We ran r²SCAN shifted to the HSE06 gap on lanthanum molybdenum oxide (La2Mo3O12) (No. 15) and found that its direct optical absorption onset E_onset at 1 μm⁻¹ is 5.17 eV, its calculated absorption threshold measured from the band-gap energy is 0.07 eV, its direct optical absorption onset E_onset at 10 μm⁻¹ is 5.31 eV, its absorption coefficient at 589 nm from direct transitions is 0.00 per μm and its limiting efficiency of a 0.5-micrometre-thick solar cell based on the direct absorption spectrum is 0.0 %.
When calcium yttrium rhodium oxide (Ca3YRhO6) (No. 167) is calculated with r²SCAN shifted to the HSE06 gap, the direct optical absorption onset E_onset at 1 μm⁻¹ is 4.25 eV, the calculated absorption threshold measured from the band-gap energy is 0.12 eV, the direct optical absorption onset E_onset at 10 μm⁻¹ is 4.46 eV, the absorption coefficient at 589 nm from direct transitions is 0.00 per μm and the limiting efficiency of a 0.5-micrometre-thick solar cell based on the direct absorption spectrum is 0.0 %.
We ran r²SCAN shifted to the HSE06 gap on Cm3NbO7 (No. 63) and found that its direct optical absorption onset E_onset at 1 μm⁻¹ is 3.77 eV, its calculated absorption threshold measured from the band-gap energy is 0.06 eV, its direct optical absorption onset E_onset at 10 μm⁻¹ is 4.33 eV, its absorption coefficient at 589 nm from direct transitions is 0.00 per μm and its limiting efficiency of a 0.5-micrometre-thick solar cell based on the direct absorption spectrum is 0.3 %.
We ran r²SCAN+rVV10 shifted to the HSE06 gap on NaCaScCl6 (P-31c) and found that its direct optical absorption onset E_onset at 1 μm⁻¹ is 5.59 eV, its calculated absorption threshold measured from the band-gap energy is 0.11 eV, its direct optical absorption onset E_onset at 10 μm⁻¹ is 5.63 eV, its absorption coefficient at 589 nm from direct transitions is 0.00 per μm and its limiting efficiency of a 0.5-micrometre-thick solar cell based on the direct absorption spectrum is 0.0 %.
When C14H21NO (No. 4) is calculated with r²SCAN+rVV10 shifted to the HSE06 gap, the direct optical absorption onset E_onset at 1 μm⁻¹ is 3.83 eV, the calculated absorption threshold measured from the band-gap energy is 0.01 eV, the direct optical absorption onset E_onset at 10 μm⁻¹ is 5.04 eV, the absorption coefficient at 589 nm from direct transitions is 0.00 per μm and the limiting efficiency of a 0.5-micrometre-thick solar cell based on the direct absorption spectrum is 0.2 %.
When HfTaO3N (P21) is calculated with r²SCAN shifted to the HSE06 gap, the direct optical absorption onset E_onset at 1 μm⁻¹ is 4.26 eV, the calculated absorption threshold measured from the band-gap energy is 0.06 eV, the direct optical absorption onset E_onset at 10 μm⁻¹ is 4.56 eV, the absorption coefficient at 589 nm from direct transitions is 0.00 per μm and the limiting efficiency of a 0.5-micrometre-thick solar cell based on the direct absorption spectrum is 0.0 %.
We ran r²SCAN+U+rVV10 shifted to the HSE06 gap on cesium lithium iron chloride (CsLiFeCl4) (No. 2) and found that its direct optical absorption onset E_onset at 1 μm⁻¹ is 4.19 eV, its calculated absorption threshold measured from the band-gap energy is 0.25 eV, its direct optical absorption onset E_onset at 10 μm⁻¹ is 5.18 eV, its absorption coefficient at 589 nm from direct transitions is 0.00 per μm and its limiting efficiency of a 0.5-micrometre-thick solar cell based on the direct absorption spectrum is 0.0 %.
We ran r²SCAN+rVV10 shifted to the HSE06 gap on As1 Br6 Na2 Tl1 (No. 146) and found that its direct optical absorption onset E_onset at 1 μm⁻¹ is 2.96 eV, its calculated absorption threshold measured from the band-gap energy is 0.05 eV, its direct optical absorption onset E_onset at 10 μm⁻¹ is 3.35 eV, its absorption coefficient at 589 nm from direct transitions is 0.00 per μm and its limiting efficiency of a 0.5-micrometre-thick solar cell based on the direct absorption spectrum is 4.9 %.